Calculated properties

GaAlSeS, isolated sheet, bilayer, one layer rotated by 180°, Se directly above S by r2SCAN+D3(BJ) (remark: doubtful) → conduction band minimum below the vacuum level 3.3 eV
LuOBr, isolated sheet, parallel bilayer, Br-on-O stacking by vdW-DF-C09 → conduction band minimum below the vacuum level 3.4 eV
Po₂Bi₂S, isolated sheet, parallel bilayer, Po-on-S stacking by rev-vdW-DF2 → conduction band minimum below the vacuum level 4.6 eV
NiO₂, isolated sheet, parallel bilayer, O-on-Ni stacking by HSE06+D3 → conduction band minimum below the vacuum level 6.8 eV
WSTe, isolated sheet by rev-vdW-DF2 (remark: doubtful) → conduction band minimum below the vacuum level 3.3 eV
Sc₂Se₃, isolated sheet, bilayer, 0° twist, Se atop Se by DFT-r2SCAN → conduction band minimum below the vacuum level 4.9 eV
CaTlSCl, isolated sheet, parallel bilayer, Tl-on-Cl stacking by HSE12s (remark: doubtful) → conduction band minimum below the vacuum level 6.2 eV
InGaSe2, sheet, two layers, parallel, Se over Ga by HSE06+D3(BJ) (remark: doubtful) → conduction band minimum below the vacuum level 4.0 eV
Te₂Se, isolated sheet, parallel bilayer, Te-on-Se stacking by mTASK (remark: doubtful) → conduction band minimum below the vacuum level 5.0 eV
GaSe, sheet by r2SCAN+D3(BJ) → conduction band minimum below the vacuum level 3.6 eV
SnAt₂, isolated sheet, bilayer, 0° twist, At atop At by sX-LDA → conduction band minimum below the vacuum level 4.2 eV
CrSCl, isolated sheet, bilayer, one layer rotated by 180°, Cl directly above Cr by TM (remark: doubtful) → conduction band minimum below the vacuum level 5.5 eV
PbAt₂, isolated sheet, parallel bilayer, At-on-Pb stacking by r2SCAN+rVV10 → conduction band minimum below the vacuum level 3.8 eV
LaFI2, sheet, two layers, parallel, I over La by vdW-DF-cx → conduction band minimum below the vacuum level 3.9 eV
SiS2, sheet, two layers, turned 180°, S over S by PBEsol+D3(BJ) → conduction band minimum below the vacuum level 5.1 eV
SrH2S2, sheet, two layers, parallel, H over Sr by HSE12s → conduction band minimum below the vacuum level 1.2 eV
Po₃Bi₂, isolated sheet, 180°-twisted bilayer with Po directly above non-interfacial Po by HSEsol → conduction band minimum below the vacuum level 4.6 eV
Sb2S2Te, sheet, two layers, parallel, S over S by DFT (LDA) → conduction band minimum below the vacuum level 5.1 eV
CaMgSbI, sheet, two layers, turned 180°, I over I by HSE06+D3 → conduction band minimum below the vacuum level 3.5 eV
PbZnSeTe, isolated sheet, bilayer, 180° twist, Se above a hollow site by HSE06+D3 (remark: doubtful) → conduction band minimum below the vacuum level 4.3 eV
Mg2Ga2S5, sheet, two layers, parallel, S over a deeper S by rVV10 → conduction band minimum below the vacuum level 4.6 eV
Ge₂SeTe, isolated sheet by HSEsol (remark: doubtful) → conduction band minimum below the vacuum level 3.3 eV
GeP, isolated sheet, bilayer, one layer rotated by 180°, P directly above Ge by r2SCAN+D3(BJ) (remark: doubtful) → conduction band minimum below the vacuum level 4.6 eV
NbS₂H, isolated sheet by r2SCAN+rVV10 → conduction band minimum below the vacuum level 4.3 eV
GaTeSiAs, isolated sheet, parallel bilayer, Te-on-Si stacking by HSE12 (remark: doubtful) → conduction band minimum below the vacuum level 4.4 eV
MgSnSi₂O₆, isolated sheet, parallel bilayer, Sn-on-Mg stacking by HSE12 (remark: doubtful) → conduction band minimum below the vacuum level 0.6 eV
VSe2H, sheet, two layers, parallel, Se over V by r2SCAN+D3(BJ) → conduction band minimum below the vacuum level 4.5 eV
HfSSe, isolated sheet, parallel bilayer, Se-on-S stacking by r2SCAN+D3(BJ) (remark: doubtful) → conduction band minimum below the vacuum level 4.9 eV